HISS+SOC predicts that the (100) surface of Bi2Se2Te (Immm) (10.6 Å film) has an ionization energy of 5.4 eV.
vdW-DF2 predicts that monoclinic TaMo2Se4S2 (#8) (remark: doubtful: it includes the strain energy of another functional's geometry) has an enthalpy of mixing ΔH_mix from the Cm end members TaMo2Se6 and TaMo2S6 of -4.643 meV per atom.
r2SCAN predicts that NbVW2O10 (C2) has a volume per atom of 12 Å^3/atom.
PBEsol gives cubic Sr6AlInO2 (#225) a heat of formation of -1.3 eV/atom.
LDA predicts that the (101) tetragonal PuTe2 surface (#129) (thickness t = 7.8 Å) has an electron work function of 5.1 eV.
PBEsol predicts that the (11-20) rhombohedral CdZn3S4 surface (#160) (thickness t = 7.7 Å) has an EA of 3.9 eV.
r²SCAN+D3(BJ)-ATM predicts that a two-dimensional crystal of monoclinic BiSb2GaTe6 (#8) (number of layers: 1) has an ionization energy of 5.0 eV.
LDA predicts that a neutral native Co interstitial in trigonal Co2Al2Ge (#164) (30-atom cell, chemical potentials of the pure elements) (remark: doubtful: it includes the strain energy of another functional's geometry) has a defect formation enthalpy ΔHf of -0.9 eV.
MS0 predicts that monoclinic Ba2Pt2Au2BiAsSb2 (#6) has a volume per atom of 24 Å^3/atom.
LAK predicts that B2 PdMg has a density of states N(E) averaged over approximately EF ± 0.4 eV of 0.377 states/eV per atom.
PBEsol gives the (110) tetragonal MnIr4 surface (#87) (thickness t = 12.7 Å) (remark: not the ground state) a specific surface energy of 3.5 J/m2.
vdW-DF3-opt2 predicts that the (110) tetragonal Sc3Ru2Ni surface (#123) (thickness t = 4.5 Å) (remark: doubtful: it includes the strain energy of another functional's geometry) has a specific surface energy of 1.9 J/m2.
r²SCAN+rVV10 predicts that the (110) tetragonal Pb4SSe2Te surface (#123) (thickness t = 12.3 Å) has an ionization energy of 4.4 eV.
PET-OMAD-S (machine-learned potential) predicts that monoclinic MgZn3Cd2S2Se4 (#8) has a volume per atom of 24 Å^3/atom.
r2SCAN gives an As-for-Sb substitution (site 3 of 3) in orthorhombic La2Ir3AgSb4 (#21) (substitution level 1/12) a density of states N(E) averaged over approximately EF ± 0.4 eV of 0.443 states/eV per atom.
HSE06 gives a (010) slab of PdZn5 (roughly 12 Å in thickness, outermost Zn sites occupied by In) a theoretical electronic band gap of 0.0 eV.
GAM gives orthorhombic Fe5AgPt3Ni (#25) a magnetic moment per atom of 1.7 μ_B/atom.
HSE06 predicts that the (100) monoclinic NbPt6Ni2 surface (#12) (thickness t = 22.0 Å) has a density of states N(E) averaged over approximately EF ± 0.2 eV of 0.574 states/eV per atom.
rMS-RPBEl gives neutral antisite Sn on the Bi sublattice (site 1 of 2) in tetragonal In12SnBi3 (#123) (32-atom cell, chemical potentials of the pure elements) (remark: doubtful: it includes the strain energy of another functional's geometry) a defect formation enthalpy ΔHf of -0.1 eV.
PBEsol gives the (100) tetragonal InAl2P2As surface (#119) (thickness t = 4.0 Å) an ionization energy of 5.6 eV.
r2SCAN predicts that tetragonal LaY2In3 (#123) has a heat of formation of -0.6 eV/atom.
PBEsol gives triclinic Ag4Al5 (#2) a density of states N(E) averaged over approximately EF ± 0.4 eV of 0.324 states/eV per atom.
PBEsol predicts that the (101) tetragonal Ca4La2As3O2 surface (#139) (thickness t = 4.4 Å) has an electron work function of 2.3 eV.
r2SCAN predicts that the (0001) surface of Na3Bi (P-3c1) (14.4 Å film) has an EA of 2.4 eV.